Computed values

With LAK on r2SCAN geometries, we obtain for a Zn atom (bonded to 4 O; 2.35 Å from the defect) at interstitial H (charge +1; as a hydroxyl; nearest metals Zn at 2.4 Å, Zn at 2.4 Å, Zn at 2.5 Å, In at 2.7 Å and Zn at 2.7 Å) in amorphous indium-zinc oxide (1:5 In:Zn) (remark: such values missed their lab check; a learned potential made the glass) a ⁶⁷Zn quadrupolar coupling constant C_Q of 13.1 MHz.
Calculations on a Zn atom (bonded to 4 O at 1.89 to 2.03 Å) in amorphous gallium-zinc oxide (1:5 Ga:Zn) (non-defective cell, melt-quench realization 3) with LAK on r2SCAN geometries (remark: such values missed their lab check; a learned potential made the glass; the sign means little, as η is near 1) yield a ⁶⁷Zn quadrupolar coupling constant C_Q of 15.6 MHz.